Calculated properties

Crystal; Space group; Case; Method; Calculated bandgap [eV]
Ca4Ga3LiN6; Im-3m; -; LDA; 0.79
S2V; R3m; -3.6% uniaxial deformation along [1-100], cell otherwise fixed; LDA; 0.00
CMo2Zr; Cmmm; -; HSE06; 0.00
AsB4NP2; Cm; -; N12; 0.38